Computed values

CaSn2Te3 (P-3m1) / PET-OMat-S (machine-learned potential) / elastic constant C44 35.20 GPa / Poisson's ratio (Hill average) 0.256 / longitudinal speed of sound in a polycrystal 3.541 km/s / transverse speed of sound in a polycrystal 2.028 km/s / elastic Debye temperature 208.7 K